20 um 3C-BN with 2E15/cm3 doping was studied in VASP (PBE), where its breakdown voltage equals 6300 V, its field at which electrons ionise 10⁴ times per cm equals 7.30 MV/cm and its holes' ionisation threshold equals 6.45 eV.

hexagonal (2H) GaN of thickness 3 µm and dopant concentration 1·10¹⁶ cm⁻³ was studied in VASP (mBJ), where its breakdown voltage equals 754 V and its electrons' drift velocity at breakdown equals 0.879 10⁷ cm/s.

a 10 µm thick 4H-BN layer with a doping concentration of 1 × 10¹⁶ cm⁻³ was studied in VASP (mBJ), where its breakdown voltage equals 5640 V, its peak field at breakdown equals 6.96 MV/cm and its electrons' drift velocity at breakdown equals 0.913 10⁷ cm/s.

hexagonal (2H) AlGaN2 of thickness 20 µm and dopant concentration 2.8·10¹⁶ cm⁻³ was studied in PBE bands corrected to HSE06 with PBE electron-phonon scattering, in energy-diffusion and device equations, where its breakdown voltage equals 1460 V and its peak field at breakdown equals 4.11 MV/cm.

0.7 µm of AlAs, doped to 1e15 cm⁻³ was studied in VASP (mBJ), where its breakdown voltage equals 37.1 V, its electrons' drift velocity at breakdown equals 0.634 10⁷ cm/s and its field at which holes ionise 10⁴ times per cm equals 0.589 MV/cm.

AlInAs2 with a thickness of 1.15 µm and a doping concentration of 1 × 10¹⁵ cm⁻³ was studied in VASP (PBE), where its breakdown voltage equals 39.7 V, its log10 of the tunnelling current at breakdown equals 1.54 A/cm², its electrons' ionisation threshold equals 2.67 eV and its electrons' drift velocity at breakdown equals 0.541 10⁷ cm/s.

hexagonal (2H) AlN of thickness 10 µm and dopant concentration 6·10¹⁶ cm⁻³ was studied in PBE bands corrected to HSE06 with PBE electron-phonon scattering, in energy-diffusion and device equations, where its breakdown voltage equals 2310 V and its peak field at breakdown equals 7.78 MV/cm.

1.4 µm of InP, doped to 3e16 cm⁻³ was studied in VASP (mBJ), where its breakdown voltage equals 54.2 V, its log10 of the tunnelling current at breakdown equals -13.3 A/cm², its electrons' ionisation threshold equals 3.29 eV, its electrons' drift velocity at breakdown equals 0.533 10⁷ cm/s and its field at which holes ionise 10⁴ times per cm equals 0.437 MV/cm.

1.25 µm of Al3InP4, doped to 1e15 cm⁻³ was studied in diode avalanche simulation with ionisation coefficients from HSE06-matched PBE bands and PBE phonons, where its breakdown voltage equals 82.3 V.

AlGaAs2 with a thickness of 1.1 µm and a doping concentration of 1 × 10¹⁵ cm⁻³ was studied in VASP (mBJ), where its breakdown voltage equals 45.4 V, its electrons' drift velocity at breakdown equals 0.521 10⁷ cm/s and its field at which holes ionise 10⁴ times per cm equals 0.456 MV/cm.

GeSi with a thickness of 1.6 µm and a doping concentration of 1 × 10¹⁵ cm⁻³ was studied in VASP (mBJ), where its breakdown voltage equals 45.1 V, its electrons' drift velocity at breakdown equals 0.780 10⁷ cm/s and its field at which holes ionise 10⁴ times per cm equals 0.316 MV/cm.

Within PBE bands corrected to HSE06 with PBE electron-phonon scattering, in energy-diffusion and device equations, a 2H-C layer 10 µm thick doped at 5×10¹⁵ cm⁻³ is found to have a breakdown voltage of 2400 V.

Within VASP (mBJ), Ga4AsP3 with a thickness of 1 µm and a doping concentration of 1 × 10¹⁵ cm⁻³ is found to have a breakdown voltage of 51.6 V and a field at which holes ionise 10⁴ times per cm of 0.496 MV/cm.

Within VASP (mBJ), a 10 um, 1E16/cm3 doped 3C-BP drift region is found to have a breakdown voltage of 248 V, a peak field at breakdown of 0.978 MV/cm and a field at which electrons ionise 10⁴ times per cm of 1.00 MV/cm.

Within VASP (mBJ), Al4As3Sb with a thickness of 1 µm and a doping concentration of 1 × 10¹⁵ cm⁻³ is found to have a breakdown voltage of 48.0 V, an electrons' ionisation threshold of 3.15 eV and a field at which holes ionise 10⁴ times per cm of 0.590 MV/cm.

Within diode avalanche simulation with ionisation coefficients from HSE06-matched PBE bands and PBE phonons, a 0.9 µm Ga2AsP region doped to a level of 1.5 × 10¹⁶ per cm³ is found to have a breakdown voltage of 39.2 V.

10 µm of 2H-Al3GaN4, doped to 8e15 cm⁻³ was studied in Quantum ESPRESSO (PBE), where its breakdown voltage equals 3090 V, its peak field at breakdown equals 3.94 MV/cm, its log10 of the tunnelling current at breakdown equals -6.82 A/cm², its field at which electrons ionise 10⁴ times per cm equals 5.21 MV/cm and its electrons' drift velocity at breakdown equals 0.955 10⁷ cm/s.

Within VASP (mBJ), GaP with a thickness of 0.92 µm and a doping concentration of 1 × 10¹⁵ cm⁻³ is found to have a breakdown voltage of 50.4 V, an electrons' drift velocity at breakdown of 0.663 10⁷ cm/s and a field at which holes ionise 10⁴ times per cm of 0.505 MV/cm.

a 0.8 µm Ga3InP4 region doped to a level of 1 × 10¹⁶ per cm³ was studied in VASP (PBE), where its breakdown voltage equals 36.9 V, its log10 of the tunnelling current at breakdown equals -11.4 A/cm² and its field at which holes ionise 10⁴ times per cm equals 0.428 MV/cm.